DFT results

Task: estimate the DD-RSH-CAM with spin-orbit coupling result for orthorhombic NaTaO3 (Pnma).
Answer: calculated excess of the least direct gap over the band gap by DD-RSH-CAM 0.00 eV

Task: estimate the r2SCAN+rVV10 result for MgGa(HAsO4)(AsO4)·2H2O (10-1) (P21).
Answer: surface energy 0.89 J/m²

Task: estimate the DFT-r2SCAN result for LiSi (211) (I41/a).
Answer: work function 3.37 eV

Q: What does r2SCAN, against HSE06's band edges give for Ag_Zn in Cd2ZnS3 (Imm2)?
A: The defect's acceptor level, above the valence-band top is 1.02 eV and the defect's deepest level, from the nearer band edge is 1.02 eV.

Task: estimate the r2SCAN+rVV10 result for LaYbSe3 (Cmcm).
Answer: shear modulus 27 GPa and Young's modulus 71 GPa

Task: estimate the DFT-r2SCAN result for Ta2V3Si (P63/mmc).
Answer: volume 14.6 Å³ per atom

Q: What does r2SCAN+rVV10 give for CsTmHgS3 (Cmcm)?
A: The binding energy of a hydrogen-like donor is 45.13 meV, the orbital radius of a hydrogen-like donor is 13.2 Å and the static permittivity that screens a point charge is 12.5.

Task: estimate the DFT-r2SCAN result for VSiAs (P4/nmm).
Answer: energy of formation -0.46 eV per atom

Task: estimate the r2SCAN+rVV10 result for Cs2TiS3 (Cmcm).
Answer: volume 30.6 Å³ per atom

Q: What does r2SCAN+rVV10 give for LaAg(IO3)4 (Cc)?
A: The net moment is 0.00 μB per atom.

Task: estimate the DFT-HSE06 result for AuAlS2 (P63/mmc).
Answer: calculated least direct gap 2.69 eV

Task: estimate the DFT-r2SCAN result for Sc6AsSe5 (C2/m).
Answer: bulk modulus 84 GPa